clean, 2×1-reconstructed (001) face of silicon, band of the antisymmetric Si-H stretch of SiH3 bonded to Si (one mode per cell) at the reacting site after the step Si2H6(g) → Si2H5* + H* (at the two atoms of one dimer (bare Si and bare C)), cell covering 2.4 square nanometres | PBEsol (remark: not checked against measurements; the product may have lower forms; rough, from few k-points) | total in-plane IR intensity per cell (both components added): 10 km/mol